DFT results

formula & system & functional & remark & energy to remove a neutral HfCl fragment to infinity without any relaxation [eV] \\
\hline
rearranged form of bare monoclinic HfO2(001), then modified (added HCl: 2.8 per nm²) & recoil ejection of HfCl from the surface, kick along the outward normal to the group HfCl as a whole, which has 5 Hf-O bonds to the surface and whose Hf lies 2.05 Å below the highest atom, 1.06 nm² cell at 0 K & r²SCAN+rVV10 on r²SCAN geometries & not checked against measurements & 20.17 \\